First-principles data

PBEsol on r2SCAN+rVV10 geometries run on unsupported orthorhombic TiO₂(001) film (α-PbO₂ type, Pbcn, 6 cation layers), hkl relative to a 4.5 Å × 5.5 Å × 4.9 Å cell, unpassivated (remark: not checked against measurements) finished: surface energy per unit area (mean of both faces) = 1.2 J/m^2, absolute electrostatic potential energy difference between the vacuum regions on either side of the slab = 0.00 eV
HSE06 on r2SCAN geometries run on InGaZnO₄ in a low-density amorphous state at 4.75 g/cm³, O atom (bonded to 1 In, 1 Ga and 1 Zn at 1.84 to 2.18 Å), melt-quench model no. 5, without defects (remark: such values missed their lab check; a learned potential made the glass) finished: ¹⁷O quadrupolar coupling constant C_Q = 4.73 MHz
harmonic transition-state theory on RPBE//rev-vdW-DF2 run on ring cleavage of surface-bound cyclo[CCH(O)CCHCHCH] to give the open-chain species CCHCHCHCCHO* on Mo(111) finished: log10 of the forward rate constant in s⁻¹ at 200 °C = 4.9, log10 of the forward rate constant in s⁻¹ at 300 °C = 6.5, log10 of the forward rate constant in s⁻¹ at 400 °C = 7.5, 300 °C reverse rate constant, log10(k/s⁻¹) = 1.9
HSE06 on r2SCAN geometries run on P-4m2 Si₃Ge doped with 1.5×10²¹ cm⁻³ Al (12.5% of the Ge sites), ordered alloy phase, periodic dopants in the neutral charge state, undoped r2SCAN lattice vectors, spin-orbit effects omitted (remark: not checked against measurements) finished: energy of the VBM above the Fermi level for the undoped host at the same hole concentration, assuming rigid bands = 0.423 eV, g(EF) of the undoped host in the rigid-band model at equal hole concentration = 5.9e+21 per eV per cm³
r2SCAN+rVV10 run on Si(100)(2×1) with two H atoms per dimer (one on each Si), etch step (*Si)2(*SiH)SiH + I(g) → (*Si)2(*SiH)Si• + HI(g) (I• taking H), periodic slab with a lateral area of 1.18 nm² (remark: its k-points omit Γ, so the gap may be too wide) finished: E_HOMO (slab, before reaction, vs. vacuum) = -5.26 eV, E_LUMO − E_vac of the slab before reaction = -3.56 eV, highest occupied orbital energy ε_HOMO of the slab relative to E_vac (post-step, any volatile product removed) = -5.11 eV, lowest unoccupied orbital energy ε_LUMO of the slab relative to E_vac (post-step, any volatile product removed) = -3.98 eV
PBEsol on rescaled r2SCAN geometries run on TiN (space group Fm-3m, No. 225), Fᵢ center, p(HF) = p(H₂) = 1 bar, assuming no compound formation (remark: not checked against measurements) finished: log₁₀ solubility of F (F/host atomic ratio) at 100 °C = -79.7, log₁₀ solubility of F (F/host atomic ratio) at 400 °C = -46.5, log₁₀ solubility of F (F/host atomic ratio) at 800 °C = -31.1
CCSD(T)//ωB97X-D3(BJ) run on the gas-phase dissociation TeMe(NHMe) → Te(NHMe) + CH3 (remark: not checked against measurements) finished: bond dissociation energy at 0 K = 2.14 eV
r2SCAN+rVV10//rev-vdW-DF2 run on reaction step Ta(NH)Br₅(ad) → Ta(HBr)NBr₄(ad) over ε-TaN(10-11) with nitrogen termination (remark: this method puts whole depositions too far uphill) finished: reaction energy at infinite separation of the adsorbed species = 1.11 eV
HSE run on cubic Y2O3 (space group Ia-3), F on O's site, charge 0, spin 1/2, about C1 symmetry, nucleus: O with 4 Y at 2.21 to 2.29 Å, 2.21 Å from the atom with the most spin (remark: this charge is never the stable one) finished: ¹⁷O principal hyperfine coupling constant (smallest in magnitude) = -9.07 MHz, oxygen-17 hyperfine interaction tensor eigenvalue with the middle absolute value = -9.51 MHz, ¹⁷O principal hyperfine coupling constant (largest in magnitude) = -19.9 MHz, core-polarisation term of the isotropic ¹⁷O HFCC = 2.10 MHz
B2GP-PLYP-D3(BJ)//ωB97X-D3(BJ) run on gas-phase dissociative electron attachment e⁻ + CuF(dmap) → CuF + dmap⁻, dmap: 1-dimethylamino-2-propoxo (remark: not checked against measurements) finished: thermodynamic threshold energy at 0 K = 1.19 eV
RPBE//r2SCAN+rVV10 run on m-HfO₂(001), clean surface, etch step HBr(g) → Br (on 2 Hf) + H (on 1 O) (HBr splitting its H-Br bond, starting over Hf and O), lateral cell area of 1.06 nm² (remark: not checked against measurements; other bonds change too; the surface is metastable, as it has a lower form) finished: ΔE_rxn for the same dissociation from isolated reactants to the lowest-energy product located (not necessarily the bonding shown in the equation) = -2.01 eV
r2SCAN + spin-orbit coupling run on Sc3MgRu2 (space group P4/mmm) (remark: not checked against measurements) finished: EPC constant λ = 0.243, electron–phonon transport coupling parameter λtr for current along a = 0.235, λtr,c = 0.236, logarithmic mean phonon energy, ω_log = 18.4 meV
r²SCAN run on added fluorine atom in amorphous Ta₂N, in one cell, at the highest saddle of the easiest endless path, with nearby atoms Ta 2.03, Ta 2.08, Ta 2.27, N 2.31 Å away (remark: a learned potential made the glass) finished: imaginary vibrational frequency of F in the fixed host (lowest of three modes) = 145 cm⁻¹, F vibrational frequency (host atoms fixed, middle of three modes) = 308 cm-1, F vibrational frequency (frozen host, highest of three modes) = 620 cm-1
r²SCAN run on Ni2Al3 (space group P-3m1), cleavage on the (0001) plane, D513 structure, cut between atomic planes 1.44 Å apart, with Al outermost on both sides finished: number of broken bonds per unit area = 36.0 per nm², elastic stiffness C′_33 (x′_3 along the plane normal) = 324 GPa
RPBE//rev-vdW-DF2 run on surface decomposition of SiH₃Cl* to SiH₂Cl* + H* on the Si termination of CoSi₂(111) (remark: not checked against measurements) finished: reaction energy at infinite separation of the adsorbed species = -0.82 eV
r2SCAN+rVV10 run on pristine Ta(110), surface Ta atom (bonded to 10 Ta, and to Cl of the adsorbate; level with the adsorbate-free surface's top heavy atom; one of 6 alike) beside reacted AlCl3 (split into Al (on Ta) and 3 × Cl (on Ta)), surface coverage 0.81 nm⁻² (remark: other products may be lower) finished: lower end of the Ta–Ta bond-length range = 2.73 Å, length of the longest tantalum–tantalum bond = 3.35 Å, distance from surface Ta to the bonded Cl atom of the adsorbate = 2.52 Å